Computed values

DFT (PBEsol) gives a slab model of the (110) surface of KNa2P (around 8 Å in thickness, indices relative to the ordered structure's axes, outermost Na exchanged for In) a work function of 2.3 eV. vdW-DF2 gives the (110) face of CoNi3 (space group P4/mmm) (film 6.9 angstroms in thickness) a work function of 4.6 eV. r2SCAN meta-GGA gives the (100) face of Cu5GePt4 (space group P-1) (film 8.5 angstroms in thickness) a work function of 4.9 eV. DFT-LDA gives the (100) surface of Co7Cu (space group Imm2) (6.1 Å film) a work function of 4.3 eV. HSE06 hybrid DFT predicts that the (101) surface of HfV2Ga4 (space group I4/mmm) (12.0 Å film) has a work function of 4.6 eV. HSE06 hybrid DFT gives the (100) surface of Y2IrNi (space group P21/m) (5.2 Å film) a work function of 2.7 eV. r2SCAN meta-GGA gives the (10-10) surface of Sc4PdCu2Ga (space group R-3m) (4.0 Å film) a work function of 3.3 eV. DFT (PBEsol) gives the (110) face of full-Heusler AuBiSr2 (film 13.9 angstroms in thickness) a work function of 2.7 eV. HSE06 hybrid DFT predicts that the (110) face of Ni6Sc2Si (space group C2/m) (film 8.6 angstroms in thickness) has a work function of 3.6 eV. r2SCAN+rVV10 predicts that the (10-10) face of Ga3MnY2 (space group P63/mmc) (film 4.8 angstroms in thickness) has a work function of 3.2 eV. DFT-LDA gives the (100) face of Fe2MnNi3 (space group C2/m) (film 3.7 angstroms in thickness) a work function of 4.2 eV. DFT-LDA predicts that the (100) face of AlBaCuSi2 (space group I-4m2) (film 8.7 angstroms in thickness) has a work function of 3.6 eV. HISS gives the (100) face of Nb2Ru5Ta (space group Pbam) (film 5.4 angstroms in thickness) a work function of 4.2 eV. HSE06 hybrid DFT predicts that the (10-10) face of AsHf2NiP (space group P63/mmc) (film 6.5 angstroms in thickness) has a work function of 4.0 eV. DFT (PBEsol) predicts that a slab model of the (10-10) surface of Cu4Ge2Mn3 (around 12 Å in thickness, indices relative to the ordered structure's axes, outermost Cu exchanged for Ni) has a work function of 4.5 eV. rVV10 gives a 2D form of tin sesquiselenide (space group R-3m) (1L) a work function of 5.3 eV. rVV10 predicts that a 2D form of Se10Sn4V (space group C2/m) (2 monolayers) (remark: doubtful: the cells may differ in a second way, such as a distortion that only some of them made, so their differences needn't come from the stated change) has a work function of 5.6 eV. rev-vdW-DF2 predicts that a 2D form of Mo2Nb2S10W has a work function of 6.1 eV. DFT-LDA gives the (110) face of TiW3 (space group Fm-3m) (film 11.1 angstroms in thickness) a work function of 4.9 eV. HSE06 hybrid DFT predicts that the (001) surface of Pd2B (space group Pnnm) (6.2 Å film) (remark: doubtful) has a work function of 4.8 eV. DFT (PBEsol) predicts that the (001) face of NbNi2 (space group I4/mmm) (film 7.8 angstroms in thickness) has a work function of 5.1 eV. r2SCAN+rVV10 predicts that the (11-20) face of Co3Zn (space group P-6m2) (film 6.3 angstroms in thickness) has a work function of 4.4 eV. r2SCAN meta-GGA predicts that the (110) face of InMg5Rh4 (space group P4/mmm) (film 8.8 angstroms in thickness) has a work function of 4.2 eV. AM05 gives the (101) face of Pd5Rh (space group P4/mmm) (film 8.0 angstroms in thickness) a work function of 4.7 eV. r2SCAN+SOC predicts that the (001) surface of Pd8Zn2As (space group Immm) (19.7 Å film) has a work function of 4.9 eV. r2SCAN meta-GGA predicts that the (11-20) face of GaPdRu2Sc4 (space group R-3m) (film 4.5 angstroms in thickness) has a work function of 3.4 eV. r2SCAN meta-GGA predicts that the (001) face of rhenium ditelluride (space group Pa-3) (film 6.5 angstroms in thickness) has a work function of 4.1 eV. HSEsol gives the (110) surface of Ca5Zn4Ge (space group P4/mmm) (7.6 Å film) a work function of 3.2 eV. r2SCAN meta-GGA gives the (10-10) face of GeHfRh (space group P-62m) (film 5.7 angstroms in thickness) a work function of 4.1 eV. HSE06 hybrid DFT predicts that the (100) face of O4Sc4Se4Ti (space group C2/m) (film 6.6 angstroms in thickness) has a work function of 3.7 eV. HSE06 hybrid DFT gives the (010) surface of Ba2Au6AgZn (space group C2/m) (6.9 Å film) a work function of 3.8 eV. r2SCAN meta-GGA gives the (111) face of CmO2 (space group Fm-3m) (film 9.3 angstroms in thickness) (remark: doubtful) a work function of 5.6 eV.